Crystal, Symmetry, Method, Result
strontium iron oxide (Sr₄Fe₆O₁₃), "Iba2, #45", r²SCAN+U, net magnetization 0.00 μ_B/atom
cesium copper cadmium sulfide (CsCuCdS₂), "Cmme, #67", r²SCAN+rVV10, mean atoms-in-molecules (AIM) charge on Cs 0.81 e; mean atoms-in-molecules (AIM) charge on Cu 0.34 e; mean atoms-in-molecules (AIM) charge on Cd 0.85 e; mean atoms-in-molecules (AIM) charge on S -1.00 e